crystal & space group & method & remark & E$_{onset}$ (direct absorption, α = 1/μm) [eV] & calculated onset energy in excess of the band gap E$_g$ [eV] & E$_{onset}$ (direct absorption, α = 10/μm) [eV] & optical absorption coefficient for vertical transitions at a wavelength of 589 nm [per μm] & theoretical maximum power conversion efficiency of a 0.5 μm thick solar cell from direct absorption [%] \\
\hline
CuAgLi$_2$Br$_4$ & Pmn2$_1$, orthorhombic & r²SCAN+rVV10 shifted to the HSE06 gap & - & 3.43 & 0.09 & 4.92 & 0.00 & 1.6 \\
α-VTeO$_4$ & P2$_1$/c, monoclinic & r²SCAN+U+rVV10 shifted to the HSE06 gap & - & 3.58 & 0.17 & 5.34 & 0.00 & 1.0 \\
V$_2$HoK$_2$RbO$_8$ & P$\bar{3}$m1, trigonal & r²SCAN shifted to the HSE06 gap & 4f levels left out & 5.10 & 0.13 & 5.39 & 0.00 & 0.0 \\
MnHgRbCl$_5$ & C2/c, monoclinic & r²SCAN+U+rVV10 shifted to the HSE06 gap & - & 3.32 & 0.28 & 3.82 & 0.00 & 2.0 \\
FrAsP$_2$O$_8$ & P$\bar{3}$, trigonal & r²SCAN shifted to the HSE06 gap & - & 5.70 & 0.28 & 5.82 & 0.00 & 0.0 \\
HgMgI$_2$ & R$\bar{3}$m, rhombohedral & r²SCAN+rVV10 shifted to the HSE06 gap & - & 3.46 & 0.35 & 3.53 & 0.00 & 1.3 \\
rubidium vanadium tungsten oxide RbVWO6 & P312 & r²SCAN shifted to the HSE06 gap & - & 3.38 & 0.27 & 3.94 & 0.00 & 1.6 \\
CrRaP$_2$O$_7$ & P$\bar{1}$, triclinic & r²SCAN+U shifted to the HSE06 gap & - & 4.78 & 0.09 & 7.68 & 0.00 & 0.0 \\
MgMnI4 & C2/m & r²SCAN+U+rVV10 shifted to the HSE06 gap & - & 4.13 & 0.51 & 4.68 & 0.00 & 0.0 \\
C$_{10}$H$_{24}$Br$_2$GeP$_2$ & C2/c, monoclinic & r²SCAN+rVV10 shifted to the HSE06 gap & - & 4.61 & 0.03 & 4.65 & 0.00 & 0.0 \\
Y$_2$CaK$_7$B$_{15}$O$_{30}$ & R32, rhombohedral & r²SCAN shifted to the HSE06 gap & - & 6.88 & 0.73 & 8.00 & 0.00 & 0.0 \\
K$_3$NiCO$_7$P & Pmmn, orthorhombic & r²SCAN+U shifted to the HSE06 gap & - & 5.66 & 0.05 & 5.86 & 0.00 & 0.0 \\